Computed values

We ran HSE06 on AsCa3Cu3PSb (P-62c) and found that its calculated band gap is 0.28 eV.
When neutral interstitial Cr in CrCsF6Mn (P312) (27-atom cell) is calculated with HSE06, the calculated widest gap near the Fermi level is 3.119 eV, the calculated gap between filled and empty levels is 3.119 eV, the net spin moment of the cell is 30 μB and the largest spin moment on one atom is 4.639 μB.
When Rh incorporated on the Ga sublattice (site 1 of 2) in 2H ε-GaSe (1 in 16) is calculated with optB88-vdW (remark: doubtful: it includes the strain energy of another functional's geometry), the substitution energy is 1.83 eV.
We ran PBEsol on Sr3CoPtO6 (R-3c) and found that its largest spin moment on one atom is 2.485 μB.
We ran PBEsol on Sn incorporated on the Nb sublattice (site 2 of 2) in N6Nb3Ta2V (P-6m2) (1 in 12) and found that its substitution energy is 5.46 eV.
We ran PBEsol on Sb incorporated on the Ag sublattice in chalcopyrite AgInTe2 (1 in 8) and found that its substitution energy is 2.31 eV.
When the InRh2Y2 (010) surface (Immm) (5.8 Å film) is calculated with r²SCAN, the density of states within about 0.2 eV of the Fermi level is 0.688 states/eV per atom.
When Nd substituting for La in LaPtGe3 (I4mm) (1 in 5) is calculated with PET-OMat-S (machine-learned potential), the substitution energy is 0.43 eV.
When the BaO6Ru2Sr (100) surface (I-42m) (11.1 Å film) is calculated with HSE06, the net moment is 0.40 μB per atom.
When Cl12CsI2Rb (R-3m) is calculated with r²SCAN, the energy of formation is -0.79 eV per atom.
We ran r²SCAN on Cu4O7PSc4 (Cm) (close pair) and found that its net spin moment of the cell is 1.999 μB and its largest spin moment on one atom is 0.203 μB.
We ran r²SCAN on the CrMoN4V2 (11-20) surface (P3m1) (4.1 Å film) and found that its density of states within about 0.2 eV of the Fermi level is 0.693 states/eV per atom.
When Ga3Al2As4Sb (C2) is calculated with GFN1-xTB (tight binding), the volume is 23.9 Å³ per atom.
When the (100) surface of LaCuCoP2 (I-4m2) (7.9 Å film) is calculated with HSE06, the calculated band gap is 0.00 eV.
We ran r²SCAN on Si substituting for P (site 3 of 3) in Al3NP2 (P-4m2) (1 in 16) (remark: doubtful) and found that its net spin moment of the cell is 0.259 μB and its largest spin moment on one atom is 0.082 μB.
When the AlY2Zn (110) surface (Fm-3m) (7.5 Å film) is calculated with vdW-DF-C09, the work function is 3.20 eV.
We ran PBEsol on Ga substituting for Si in Mn5Si3-type Zr5Si3 (P63/mcm) (1 in 12) and found that its substitution energy is 0.81 eV.
We ran PBEsol+DMFT on Al substituting for Zn in ZnTiSiO5 (Cc) (1 in 4) and found that its largest lasting moment of a d shell in the paramagnet is 0.960 μB and its largest instantaneous moment of a d shell is 1.368 μB.
When S4SeSr5 (C2/m) is calculated with PBEsol, the lowest optical phonon at the zone centre (negative if imaginary) is 78.41 cm⁻¹.
We ran PBEsol on neutral interstitial S in gamma-CaO4S (P6_422) (54-atom cell, from the pure elements) (remark: doubtful: the cell isn't fully relaxed) and found that its defect formation energy is 2.64 eV.
When Cr3Pd7 (C2/m) is calculated with PBEsol (remark: not the ground state), the volume is 14.1 Å³ per atom.
When a neutral missing Ga atom in GaIn2P3 (Pmn2_1) (24-atom cell) is calculated with r²SCAN, the calculated gap between filled and empty levels is 0.000 eV.
We ran r²SCAN on the zircon-type O4TbV (100) surface (10.7 Å film) (remark: doubtful: it includes the strain energy of another functional's geometry) and found that its surface energy is 0.64 J/m².
When HfMgPdPt (F-43m) is calculated with OFR2, the density of states within about 0.2 eV of the Fermi level is 0.523 states/eV per atom and the mean Fermi velocity is 6.272 10⁵ m/s.